DFT results

Pb$_{2}$HfTiO$_{6}$ (P4mm), -1% biaxial strain in the (001) plane
functional: PET-OMat-S (machine-learned potential)
volume: 14 Å³ per atom

ordered Ge$_{0.2}$Si$_{0.8}$C (Cm), at 4 GPa
functional: GFN1-xTB (tight binding)
electron effective mass: 0.41 electron masses

LaY (R3m)
functional: r2SCAN+rVV10
calculated band gap: 0.0 eV
experiment: LaY (phase not stated): band gap = 0 eV (a metal, no gap)

Bi$_{2}$CdS$_{4}$ (I$\bar{4}$2d), at 4 GPa
functional: DFT-PBE
calculated band gap: 0.9 eV

Fe4Co2PtNi (Amm2), -2.4% uniaxial strain along [100]
functional: DFT-PBEsol
lattice constant a: 2.641 Å
lattice constant b: 5.672 Å
lattice constant c: 12.25 Å
density: 10.77 g/cm³
mean distance to the nearest neighbour: 2.419 Å
shortest distance from Co to its first shell of neighbours: 2.383 Å

BaPbSn$_{2}$O$_{6}$ (P4/mmm), -0.5% uniaxial strain along [001]
functional: DFT-r2SCAN
lattice constant a: 4.114 Å
lattice constant c: 8.170 Å
density: 8.139 g/cm³
mean distance to the nearest neighbour: 2.215 Å
shortest distance from O to its first shell of neighbours: 2.023 Å
longest distance from O to its first shell of neighbours: 2.062 Å

YNbSe$_{2}$Te$_{2}$ (P$\bar{6}$m2)
functional: LDA (VWN)
density of states within about 0.2 eV of the Fermi level: 0.978 states/eV per atom

CaCO3 (Ama2), +2% biaxial strain in the (001) plane, other dimensions held
functional: DFT-PBE
electron effective mass: 0.95 electron masses

Li$_{2}$GeMoO$_{6}$ (R$\bar{3}$), at 8 GPa
functional: rSCAN
hole mass (harmonic mean over directions): 1.827 m_e

Ga2Al2NP3 (Cm)
functional: GFN1-xTB (tight binding)
shear modulus (Hill average): 39.57 GPa
Young's modulus (Hill average): 100.7 GPa
highest zone-centre vibration of the computed cell: 439.8 cm⁻¹
energy relative to the C2 order: 4.170 meV/atom
Poisson's ratio (Hill average): 0.272
Vickers hardness (empirical estimate): 5.976 GPa

Ag$_{3}$Au$_{5}$ (I4/mmm), +2% biaxial strain in the (110) plane
functional: DFT-PBEsol
energy relative to the unstrained cell: 3.392 meV/atom
mean in-plane stress, positive in tension: 1.594 GPa

Sn2SeTe (P4/mmm), on the lattice of Ge2SeTe
functional: rSCAN
density of states within about 0.2 eV of the Fermi level: 0.091 states/eV per atom

Sm$_{8}$CoGa$_{3}$ (P6$_{3}$mc)
functional: DFT-PBE
formation energy: -0.4 eV per atom

ordered Ge$_{0.25}$Si$_{0.75}$O$_{2}$ (Cmmm), -0.5% biaxial strain in the (001) plane
functional: HSE06@PBE
calculated band gap: 6.0 eV

Sc$_{2}$GaN$_{3}$ (I4/mmm), on the lattice of Sc2InN3
functional: DFT-PBEsol
bulk modulus: 138 GPa

rocksalt KBr, at 3 GPa
functional: GW (G0W0@PBE)
calculated smallest direct gap: 7.344 eV
experiment: KBr (rock-salt, Fm-3m) at ambient pressure: band gap = 7.5 eV (approximate)